Computed values

Si vacancy with added 2 H near the interface of SiO2 on Si(001) (model 3), Si side of interface 1, d = 3.4 Å
functional: HSE
remark: one site in one model; includes a wider rearrangement of the stack; not checked against measurements
E_b relative to 2 free H atoms (positive if bound), at fixed charge q = -1: 5.74 eV
E_b relative to 2 free H atoms (positive if bound), at fixed charge q = -2: 5.77 eV
binding energy (positive if bound) relative to 2 free H atoms (Fermi level at the CBM of Si): 5.74 eV

gas-phase dissociation BH3(SMe2)⁺ → BH3⁺ + Me2S
functional: ωB97M-V//ωB97X-D3(BJ)
remark: not checked against measurements
fragmentation energy at 0 K: 3.82 eV

t-HfO2 (001) slab in vacuum (P42/nmc, 8 cation layers), reference cell for hkl: 3.6 × 3.6 × 5.2 Å, adsorbate loading per face: 2 H2O per 25 Å²
functional: r2SCAN+rVV10
remark: the same calculation in HSE06 missed its lab check; it may have no barrier to the lower form; sensitive to the arrangement of H; only metastable; the k-mesh can miss a band edge
ionisation energy I from bulk E_v (mean of top and bottom faces): 6.76 eV

conversion of CH3C(O)OOH and SiH2(OH)(SbH2) to CH3COOH and SiH2(OH)(OSbH2) in an aqueous medium, un-ionized molecules at 1 M in pure water, without explicit solvation
functional: LC-ωPBE-D3(BJ)/SMD//B3LYP-D4
remark: checked against only a few measurements
ΔG_rxn at 25 °C: -421.5 kJ/mol

gaseous dimethoxydimethylsilane (SiMe2(OMe)2), C atom (bonded to 3 H and Si; one of 2 alike), free molecule
functional: HSE06 ΔSCF on r2SCAN+rVV10 geometries
vacuum-referenced C 1s core-level binding energy calibrated against one experimental peak: 289.94 eV
C 1s chemical shift referenced to the carbon atom bonded to 4 H in the free CH4 molecule: -0.90 eV

reaction Rh(C2H4)2(Cp)* → Rh(cyclo[CCHCHCHCH])(C2H4)2* + H* on Rh(111) precovered with 1.3 (Cp) per nm², lateral cell area: 1.57 nm²
functional: rev-vdW-DF2
remark: this method missed its lab check on clean surfaces' barriers; any barrier to entering the layer is left out
transition-state energy relative to the gas-phase reactant: -0.60 eV

Ru(0001) (clean surface), surface Ru atom (bonded to 9 Ru, and to 2 Si of the adsorbate; 0.1 Å above the adsorbate-free surface's top heavy atom) beside reacted Si2Cl6 (split into ClSi (on Ru), 3 × Cl (on Ru) and Cl2Si (on Ru)), θ = 0.99 nm⁻²
functional: RPBE ΔSCF on r2SCAN+rVV10 geometries
remark: its lab check passed, but had no case like this; other products may be lower
Ru 3d5/2 core-level binding energy relative to E_F (calibrated against one experimental peak): 279.70 eV
Ru 3d5/2 CLS relative to the substrate component: -0.29 eV

near-interface Si dangling bond backed by three C, Al2O3 on 4H-SiC(0001), 0.9 Å deep in 4H-SiC, interface 1, Si-face (0001) 4H-SiC/Al2O3
functional: HSE
remark: one site in one model; this method failed its lab check
ε(+1/0) − E_VBM, 4H-SiC: 1.65 eV
ε(0/-1) − E_VBM, 4H-SiC: 2.55 eV

a-SiO2 slab with 4.1 surface OH per nm², reaction [C2H3O2]* + AlMe2(OiPr) → Me* + [C2H3O2]AlMe(OiPr) (AlMe2(OiPr) = isopropoxodimethylaluminium) at a full inhibitor layer of acetic acid (bound by AcOH + OH* → C2H3O2* + H2O; 3.4 per nm²), less one molecule per cell,, slab cell with a surface area of 1.45 nm²
functional: r2SCAN+rVV10
remark: not checked against measurements; one patch of a glass that a learned potential made; the slab has a lower form
reaction energy to the adsorbed products, relative to the separated reactants: -1.98 eV
reaction energy from the separated reactants to the separated products: -1.12 eV

AsGa, N interstitial defect, charge +1, atom: N with 1 Ga at 1.87 Å and 2 As at 1.90 Å, part of the defect
functional: r²SCAN
ground-state q_Bader(N): -1.34 e

H-covered Si(001)-2×1, strained by +3.0% in its plane, reaction SiCl2(g) + H* → SiHCl2* (insertion in a surface bond) at a surface Si atom, 2.51 nm² cell
functional: transition-state theory on ωB97M-V//r2SCAN+rVV10
remark: not checked against measurements
log₁₀ of the rate of crossing the barrier from the gas, per free site, in s⁻¹, at p = 1 Torr and T = 400 °C: -0.9
log₁₀ of the rate of crossing the barrier from the gas, per free site, in s⁻¹, at p = 1 Torr and T = 600 °C: -0.3
log₁₀ of the rate of crossing the barrier from the gas, per free site, in s⁻¹, at p = 1 Torr and T = 800 °C: 0.2
log₁₀ of the rate of crossing the barrier from the gas, per free site, in s⁻¹, at p = 1 Torr and T = 1000 °C: 0.5
log10(k/s⁻¹) from the adsorbed state at 400 °C: 5.8
log10(k/s⁻¹) from the adsorbed state at 600 °C: 7.3

gas-phase reaction Ru(dmbd)(CO)2 + SiH3NHSiH3 → RuH(N(SiH3)2)(dmbd)(CO)2, second reactant: a molecular model of an imide bridge; surface modeled: silicon nitride; dmbd: 2,3-dimethylbutadiene
functional: ωB97M-V//ωB97X-D3(BJ)
remark: not checked against measurements; the new group bends back onto the metal, which a surface may not allow
molar reaction enthalpy Δ_rH at T = 298 K: -15.7 kJ/mol
reaction Gibbs energy Δ_rG at 100 °C and 1 bar: 60.6 kJ/mol
reaction Gibbs energy Δ_rG at 200 °C and 1 bar: 80.9 kJ/mol
reaction Gibbs energy Δ_rG at 300 °C and 1 bar: 101.0 kJ/mol
reaction Gibbs energy Δ_rG at 400 °C and 1 bar: 120.8 kJ/mol

the gas-phase dissociative ionization e⁻ + GaCl(OH2) → Ga(OH2)⁺ + Cl + 2 e⁻
functional: ωB97M-V//ωB97X-D3(BJ)
remark: not checked against measurements
thermochemical onset at 0 K: 9.93 eV

Cl_i in a-In-Ga-Zn-O (In:Ga:Zn = 1:1:2), charge -1, as a chloride ion, with Cl bonded to Zn at 2.37 Å, In at 2.68 Å
functional: r²SCAN
remark: a learned potential made the glass
wavenumber of the highest harmonic normal mode of the defect in a frozen host: 228 cm-1
Bader charge of that Cl: -0.68 e

Ru segregated at the Σ5 (310)[001] symmetric tilt grain boundary in bcc Mo, areal solute density 1/0.78 nm⁻²
functional: r²SCAN
remark: not checked against measurements
surface binding energy of the solute relative to a substitutional site in bulk Mo, negative for binding, at the most stable site on either fracture surface: -0.93 eV

reaction in water with reactants H3PO4 and SiCl(OSiH3)3 and products SiCl(OSiH3)2(OP(O)(OH)2) and SiH3(OH), un-ionized molecules at 1 M in pure water, without explicit solvation
functional: LC-ωPBE-D3(BJ)/SMD//B3LYP-D4
remark: checked against only a few measurements
ΔG_rxn at 25 °C: 18.7 kJ/mol

TiO2 in the rutile structure with Ti partially replaced by Sc and Sb (2 and 2, respectively, in 8 formula units), most stable configuration found, cell and ions fully relaxed, C2/m symmetry
functional: r2SCAN+rVV10
remark: not checked against measurements
mean titanium–ligand distance: 1.954 Å
minimum Ti bond distance d_min: 1.853 Å
effective CN of Ti atoms: 5.7
maximum displacement d_max of Ti from its ideal site: 0.12 Å
mean scandium–ligand distance: 2.080 Å
minimum Sc bond distance d_min: 2.063 Å

second intermediate minimum on the reaction path for Si–N bond rupture by H2O with H2SO4 assistance in the water-solvated SiN_x model cluster SiF3-N(SiH3)2, 3 further explicit waters, etchant at 1 mol/L, its parts already together, associative path; at this point: adduct
functional: B3LYP-D4/C-PCM
r(Si–N_leaving): 1.962 Å
new Si–O bond length: 1.672 Å
angle between the newly bound group and the leaving group at the reaction center: 86 deg

SiCl3CH3 adsorbed on CsCl-type RuSi(110) with Ru/Si termination
functional: r2SCAN+rVV10//rev-vdW-DF2
remark: the same calculation in rev-vdW-DF2 missed its lab check
E_ads (negative if bound): -0.61 eV
ΔE_form (ref. CH4(g), SiH4(g), HCl(g), H2(g)): -3.10 eV

GaInO4Zn [R3m, #160], Pt atom occupying a Zn lattice site
functional: r²SCAN
Q_Bader(Pt), q = +3: 1.66 e
Q_Bader(Pt), q = +2: 1.45 e
Q_Bader(Pt), q = +1: 1.18 e
Q_Bader(Pt), q = 0: 0.82 e

cubic O3Y2, Si–O defect pair (Si_Y–O_i), charge +1, on the Y site with 6 O at 2.25 to 2.33 Å, atom: Si with 4 O at 1.65 to 1.75 Å, part of the defect
functional: r²SCAN
ground-state q_Bader(Si): 3.15 e

gaseous CoCp(CO), name: carbonyl(cyclopentadienyl)cobalt
functional: binary-encounter-Bethe (BEB) theory on Hartree-Fock orbitals with an ωB97M-V threshold
remark: not checked against measurements; Hartree-Fock's electronic state may differ from DFT's
peak electron-impact total ionization cross section (TICS): 15.5 Å²
electron kinetic energy at the ionisation cross-section peak (E_peak): 84 eV

anatase O2Ti [I4_1/amd, #141], Y atom occupying a Ti lattice site, q = +1, S = 1, ~D_2d
functional: HSE
remark: a lower, rearranged state exists
spin population summed over all O atoms: 2.10 electrons
spin population summed over all Ti atoms: -0.09 electrons
spin population summed over all Y atoms: 0.00 electrons

β-N4Si3 [P6_3/m, #176], O atom occupying a N lattice site, on N bonded to 3 Si at 1.74 Å on average, magnetization 1 μB per cell at charge -2 and 0 μB per cell at charge -3, not the lowest-energy form at charge -2
functional: HSE
remark: it has rearranged away from the named sites; one charge is never the lowest (negative U); from an extrapolated curve; such barriers missed their lab check, and real ones can be far lower
classical activation energy for hole capture at charge -3, from the CC diagram: 2.35 eV